Computed values

rhombohedral LaCuO3 (R-3c), +2.4% uniaxial strain along [11-20] / PBEsol+DMFT / max. long-lived d moment (PM state) 0.113 μ_B / maximum instantaneous local moment of a d shell 0.939 μ_B / quasiparticle mass renormalisation 1.322
orthorhombic BaTiMnSb2O (Pmmm) / PBEsol+DMFT / max. long-lived d moment (PM state) 3.830 μ_B / maximum instantaneous local moment of a d shell 3.947 μ_B
hexagonal CaRh3SiGe (P-6m2) / PBEsol+DMFT / max. long-lived d moment (PM state) 0.031 μ_B / maximum instantaneous local moment of a d shell 1.116 μ_B / quasiparticle mass renormalisation 1.067
orthorhombic Ru2AuAl3 (Cmmm) / PBEsol+DMFT / max. long-lived d moment (PM state) 0.046 μ_B / maximum instantaneous local moment of a d shell 1.362 μ_B / quasiparticle mass renormalisation 1.096
tetragonal CaRh2TlGe (I4mm), at 5 GPa / PBEsol+DMFT / max. long-lived d moment (PM state) 0.025 μ_B / maximum instantaneous local moment of a d shell 1.145 μ_B / quasiparticle mass renormalisation 1.062
tetragonal Ta5Cr (P4/mmm) / PBEsol+DMFT / max. long-lived d moment (PM state) 0.483 μ_B / maximum instantaneous local moment of a d shell 1.966 μ_B / quasiparticle mass renormalisation 1.132
ScNiGe (P63mc), on the lattice of ScNiSn / PBEsol+DMFT / max. long-lived d moment (PM state) 0.148 μ_B / maximum instantaneous local moment of a d shell 1.024 μ_B / quasiparticle mass renormalisation 1.302
orthorhombic MnIrPtAu (Pmmm), on the lattice of TiIrPtAu / PBEsol+DMFT / max. long-lived d moment (PM state) 3.846 μ_B / maximum instantaneous local moment of a d shell 3.966 μ_B